monoclinic KCo(HCO2)3 (potassium cobalt formate) [#15] was studied in r2SCAN+U shifted to the HSE06 gap, where its E_onset (direct absorption, α = 1/μm) equals 4.82 eV, its calculated energy difference ΔE (absorption onset minus band gap) equals 0.15 eV, its E_onset (direct absorption, α = 10/μm) equals 5.82 eV, its α_dir(589 nm) equals 0.00 per μm and its limiting efficiency of a 0.5-micrometre-thick solar cell based on the direct absorption spectrum equals 0.0 %. monoclinic C4H10N4O6 [#14] was studied in r2SCAN+rVV10 shifted to the HSE06 gap, where its E_onset (direct absorption, α = 1/μm) equals 4.96 eV, its calculated energy difference ΔE (absorption onset minus band gap) equals 0.05 eV, its E_onset (direct absorption, α = 10/μm) equals 5.89 eV, its α_dir(589 nm) equals 0.00 per μm and its limiting efficiency of a 0.5-micrometre-thick solar cell based on the direct absorption spectrum equals 0.0 %.